Within DFT-PBEsol, the band of the O-H stretch of weakly hydrogen-bonded OH bonded to Si (2 modes per cell) at the reacting site before the step O-MoCl4* + BEt3 → O-MoEtCl3* + BEt2Cl (earlier: MoCl5 binds at O-H and loses Cl as HCl) on α-cristobalite SiO2(101) with 4.9 single silanols per nm² (1.6 nm² cell) (remark: such values missed their lab check in r2SCAN+rVV10) is found to have a harmonic band position averaged over modes with intensities as weights of 3480 cm-1.